A surface Co atom (bonded to 9 Co, and to Cl of the adsorbate; 0.1 Å above the adsorbate-free surface's top heavy atom; one of 4 alike) beside intact adsorbed WCl5 on clean Co(0001) surface (coverage 1.19 per nm²) was studied in PBEsol ΔSCF on r2SCAN+rVV10 geometries (remark: its lab check passed, but had no case like this; about the mean of a spin-split line), where its binding energy offset of the cobalt 2p3/2 photoemission peak from the substrate's own peak equals -0.24 eV.